Simulation summary

compound & space group & case & theory & result & observed \\
\hline
Ag4MnO3S & P1 & - & r2SCAN+rVV10 & density 7.04 g/cm³; energy above the lowest-energy combination of other phases 69 meV atom⁻¹; crystal binding energy relative to isolated atoms 3.97 eV per atom; D(E_F) 0.11 per eV per atom & - \\
rhombohedral LiYTeS & R3m & - & r2SCAN+rVV10 & density 4.41 g/cm³; energy above the lowest-energy combination of other phases 41 meV atom⁻¹; crystal binding energy relative to isolated atoms 4.68 eV per atom & - \\
hexagonal MoO2F2 & P63 & - & r2SCAN+rVV10 & density 3.41 g/cm³; energy above the lowest-energy combination of other phases 38 meV atom⁻¹; crystal binding energy relative to isolated atoms 5.11 eV per atom & MoO2F2 (phase not stated): density = 3.494 g/cm³ (298 K) \\
Nb2MoO6 & C2 & - & r2SCAN+rVV10 & density 6.15 g/cm³; energy above the lowest-energy combination of other phases 63 meV atom⁻¹; crystal binding energy relative to isolated atoms 6.65 eV per atom; D(E_F) 0.18 per eV per atom & - \\
orthorhombic BaCoF4 & Cmc21 & - & r2SCAN+U & density 5.04 g/cm³; energy above the lowest-energy combination of other phases 2 meV atom⁻¹ & density = 4.98 g/cm³ (single crystal) \\
orthorhombic Bi2Co2O5 & Ima2 & - & r2SCAN+U+rVV10 & density 8.10 g/cm³; energy above the lowest-energy combination of other phases 81 meV atom⁻¹ & - \\
orthorhombic Hf2Mn4AuGa2C3 & Cmcm & - & DFT-r2SCAN & density 10.17 g/cm³; energy above the lowest-energy combination of other phases 113 meV atom⁻¹; crystal binding energy relative to isolated atoms 5.21 eV per atom; D(E_F) 0.44 per eV per atom & - \\
Ge2Sb2Se7 & Pmmn & - & r2SCAN+rVV10 & density 5.12 g/cm³; crystal binding energy relative to isolated atoms 3.25 eV per atom & - \\
CaTaWC & Amm2 & no spin & DFT-r2SCAN & density 8.91 g/cm³; crystal binding energy relative to isolated atoms 6.60 eV per atom; D(E_F) 0.628 per eV per atom & - \\
rhombohedral InSbO3 & R-3 & - & r2SCAN+rVV10 & density 5.91 g/cm³; energy above the lowest-energy combination of other phases 46 meV atom⁻¹; crystal binding energy relative to isolated atoms 4.43 eV per atom & - \\
monoclinic Lu4FeSbO10 & Pm & - & r2SCAN+U & density 8.63 g/cm³; energy above the lowest-energy combination of other phases 26 meV atom⁻¹ & - \\
BiVSiO6 & P21/c & - & r2SCAN+rVV10 & density 5.03 g/cm³; energy above the lowest-energy combination of other phases 119 meV atom⁻¹; crystal binding energy relative to isolated atoms 5.61 eV per atom & - \\
rhombohedral Cr6Ru & R-3 & - & DFT-r2SCAN & density 7.45 g/cm³; energy above the lowest-energy combination of other phases 67 meV atom⁻¹; crystal binding energy relative to isolated atoms 3.82 eV per atom; D(E_F) 0.33 per eV per atom & - \\
monoclinic RbTl2Fe3O6 & P21 & - & r2SCAN+rVV10 & density 5.92 g/cm³; energy above the lowest-energy combination of other phases 54 meV atom⁻¹; crystal binding energy relative to isolated atoms 4.59 eV per atom & - \\
tetragonal Ba3VO5 & I4/mcm & - & r2SCAN+U & density 5.74 g/cm³; energy above the lowest-energy combination of other phases -7 meV atom⁻¹ & - \\
monoclinic MgZrSe3 & P21/m & - & r2SCAN+rVV10 & density 4.87 g/cm³; energy above the lowest-energy combination of other phases 59 meV atom⁻¹; crystal binding energy relative to isolated atoms 4.65 eV per atom & - \\